{"formula": "non-crystalline InGaZnO4", "case": "O atom (bonded to 2 In and 1 Ga; 2.29 Å from the defect) at interstitial H (charge +1; as a hydroxyl; nearest metals Zn at 2.2 Å, Zn at 2.4 Å, In at 2.5 Å, Ga at 2.7 Å and Ga at 2.8 Å)", "xc": "r2SCAN meta-GGA", "remark": "such values missed their lab check; a learned potential made the glass", "quadrupole coupling C_Q of ¹⁷O [MHz]": 5.94, "field-gradient asymmetry η": 0.66}